First-principles data

clean Mo(110) vs. amorphous HfO2 with 6.7 OH/nm², initial uptake of tetrakis(dimethylamido)hafnium after the inhibitor (dimethylamino)trimethylsilane (100 Pa; a full layer wherever it stays), under 10 Pa of precursor by transition-state theory on r2SCAN+rVV10 (no better than guessing on published processes) (remark: this method missed its lab check on sticking probabilities; first steps on ideal surfaces, not a film's selectivity; one patch of a glass that a learned potential made; the limits are for a further step that takes 1 s or no time; this approach missed its lab check on selectivity; uptake on HfO2 is rough; uptake on Mo(110) may be too high) → lower bound on log10(r_uptake on Mo(110) / r_uptake on HfO2) at 150 °C -9.1, lower bound on log10(r_uptake on Mo(110) / r_uptake on HfO2) at 250 °C -7.2, log10(uptake rate on Mo(110) / uptake rate on HfO2) at 150 °C, upper limit 3.8, log10(uptake rate on Mo(110) / uptake rate on HfO2) at 250 °C, upper limit 3.5